Calculated properties

With PET-MAD-S 1.6 (machine-learned potential), we obtain for tetragonal AlPt2Ti (space group P4/mmm) (-3% biaxial strain in the (001) plane, other dimensions held) (remark: without LO-TO splitting) a highest-frequency Γ mode without LO–TO splitting of 376 cm⁻¹.
With r2SCAN, we obtain for monoclinic Sn6Ag2AuPd (space group P2) a mean atomic volume of 23.5 Å^3/atom.
With r2SCAN, we obtain for hexagonal Ni3Zr3Ge2Si (space group P-62m) a formation enthalpy of -0.80 eV atom⁻¹.
With PBEsol, we obtain for trigonal Al2ZnPt2 (space group P-3m1) (at 8 GPa) a bulk modulus B_0 of 198 GPa.
With rVV10, we obtain for tetragonal AlIn2Mn5 (space group I4/mmm) a single-crystal elastic constant C13 of 95.13 GPa, a single-crystal elastic constant C33 of 154.3 GPa, a single-crystal elastic constant C44 of 84.33 GPa, a max. atomic spin moment m_s of 2.393 μ_B, a magneto-crystalline anisotropy energy per atom (positive values indicate an easy axis) of 0.082 meV atom⁻¹ and a K_u of 0.895 MJ/m³.
Calculations on hexagonal InHF2 (space group P63/mmc) with r2SCAN yield an orientationally averaged effective hole mass (harmonic average) of 2.039 m_e, a Hill shear modulus of 1.44 GPa, a VRH Young's modulus of 4.23 GPa, a single-crystal elastic constant C11 of 29.49 GPa and a single-crystal elastic constant C12 of 24.39 GPa.
With r2SCAN, we obtain for tetragonal HgNa2GeS4 (space group I-42m) a mean atomic volume of 25.1 Å^3/atom.
Calculations on orthorhombic La3MgN (space group Pmmm) (-1% biaxial strain in the (010) plane) with PBEsol yield a near-Fermi-level density of states (DOS, window half-width ≈ 0.2 eV) of 1.088 states/eV per atom, an elastic strain energy of 1.197 meV atom⁻¹ and an average of the two in-plane principal stresses (tension taken as positive) of -0.762 GPa.